With ωB97M-V//ωB97X-D3(BJ), we obtain for gaseous Ru(C2H4)(CO)4 (name: tetracarbonyl(ethylene)ruthenium) a C 2p component of the MO hosting the attached electron after dissociation of the anion of 42 %, a Ru 4d component of the MO hosting the attached electron after dissociation of the anion of 20 %, an O 2p component of the MO hosting the attached electron after dissociation of the anion of 19 %, a C 2s component of the MO hosting the attached electron after dissociation of the anion of 9 %, a portion of the attached electron's MO in the fragmented anion not spanned by the occupied free-atom shells of 8 % and an excess-electron orbital RMS radius, dissociated anion of 2.1 Å.